DFT results

Compound & Symmetry & Case & Functional & Remark & Result \\
\hline
2H-AlN & - & N monovacancy, overall spin moment 1 μB when the defect charge is +2, 0 μB when it is +1 & DD-r2SCAN & - & mass-weighted displacement ΔQ between the charge states (+2/+1) 2.83 amu^½ Å; largest displacement of an atom between the charge states (+2/+1) 0.44 Å \\
shorted FeCAP made of (001)-oriented Pca21 Hf0.5Zr0.5O2 and Mo(110) electrodes & - & 8 cation planes thick, ordered alloy, bcc Mo strained to fit the film, abrupt single-domain model, polarization counted from cubic fluorite, polarized from bottom to top, with one O vacancy between cation planes 2 and 3 from the bottom, on a site that is fourfold in the bulk, one per 79 Å², neutral cell, planes counted from the interface that the polarization points away from & r2SCAN+rVV10 & not checked against measurements & mean cation Bader charge in cation plane 1 2.44 e; mean cation Bader charge in cation plane 2 2.56 e; mean cation Bader charge in cation plane 3 2.59 e; mean cation Bader charge in cation plane 4 2.67 e; mean cation Bader charge in cation plane 5 2.67 e; mean cation Bader charge in cation plane 6 2.67 e \\
clean Si0.75Ge0.25(001)-(2×1) at the in-plane lattice constant of Si (−1.0% strain) & - & reaction GeH4(g) → GeH3* + H* (dissociative adsorption) at the two atoms of one dimer (bare Ge and bare Ge), 2.36 nm² supercell & r2SCAN+rVV10 & one random arrangement of the alloy & length of the new Ge-Ge bond in the product 2.41 Å; length of the new H-Ge bond in the product 1.54 Å \\
amorphous In-Ga oxide (In:Ga = 1:1) & - & O atom (bonded to 1 In and 2 Ga at 1.82 to 2.44 Å), defect-free, quenched sample 4 & r²SCAN & such values missed their lab check; a learned potential made the glass & quadrupole coupling C_Q of ¹⁷O 5.10 MHz; field-gradient asymmetry η 0.51 \\
OH-terminated α-cristobalite SiO2(101) with 4.9 single Si-OH groups per nm² & - & band of the Zr-O stretch of O bonded to Hf and Zr (mixed with the skeletal bend at Hf bonded to five O; skeletal bend at Zr bonded to three Cl and two O; one mode per cell) at the reacting site after the step Hf-O-H* + ZrCl4 → Hf-O-ZrCl3* + HCl (earlier: HfCl4 binds at O-H and loses Cl as HCl, then H2O replaces the grafted group's Cl with OH, releasing HCl (three times)), 1.6 nm² surface cell & PBEsol & the product may have lower forms & mean length of the stretching bonds 1.944 Å \\
Si(100)-(2×1) with H-Si-Si-H surface dimers (one H per dimer atom) & - & reaction Si-H* + MoCl5 → Si-Cl* + MoHCl4 at a full inhibitor layer of butylphosphonic acid (bound by BuPO3H2 + H* → PC4H10O3* + H2; 5.1 per nm²), less one molecule per cell,, 1.18 nm² surface unit cell, gas-phase pressure of 10 Pa & transition-state theory on r2SCAN+rVV10 & not checked against measurements; a structure isn't fully relaxed; from a constrained structure, not a true saddle; with estimated vibrations & log10 of the net rate per site in s⁻¹, ignoring competing reactions (250 °C) -14.2; log10 of the net rate per site in s⁻¹, ignoring competing reactions (400 °C) -11.1; log10 of the net rate per site in s⁻¹, ignoring competing reactions (550 °C) -9.1 \\
SiHMe3 adsorbed on bare Ge(100), with buckled dimers (p(2×2)) & - & molecular adsorbate, areal density 0.78 nm⁻² & r2SCAN+rVV10 & - & deformation energy of the surface 0.05 eV; deformation energy of the adsorbate 0.12 eV; interaction energy of the deformed adsorbate and surface -0.93 eV; nonlocal dispersion term of the adsorption energy -0.31 eV \\
NbRh3 & P6_3/mmc, no. 194 & - & r2SCAN+SOC + Boltzmann transport & the same calculation in r2SCAN missed its lab check & phonon-limited resistivity at 295 K (along a) 11.5 μΩ cm; phonon-limited resistivity at 295 K (along c) 10.8 μΩ cm; phonon-limited resistivity at 295 K (averaged over directions) 11.3 μΩ cm \\
isolated system of one neutral helium atom and one neutral chromium atom & - & lowest state found, E(AB) − E(A) − E(B) & scalar-relativistic LDA & not checked against measurements & interaction energy (2 Å apart) 0.226 eV; interaction energy (2.2 Å apart) 0.130 eV; interaction energy (2.4 Å apart) 0.072 eV; interaction energy (2.6 Å apart) 0.035 eV; interaction energy (2.8 Å apart) 0.012 eV \\
amorphous InGaO_x (In/Ga = 3/1) & - & O atom (bonded to 2 In and 1 Ga at 1.86 to 2.20 Å), defect-free, melt-quenched sample 1 & r2SCAN with semicore states & such values missed their lab check; a learned potential made the glass & quadrupole coupling C_Q of ¹⁷O 5.22 MHz \\
Lu-substituted wurtzite AlN (50% cation-site substitution) & - & fully relaxed, single Al24Lu24N48 SQS & HSE06 & - & longitudinal sound speed along c at open circuit 5.60 km/s \\
the gas-phase dissociative ionization e⁻ + GaMe(SMe) → GaMe + SMe⁺ + 2 e⁻ & - & - & PBE0-D3(BJ)//ωB97X-D3(BJ) & not checked against measurements & thermochemical threshold energy at 0 K 11.01 eV \\